First-principles data

[HSE06] Mg2ZnHg7S6Se4 (space group C2): theoretical band gap Eg = 1.0 eV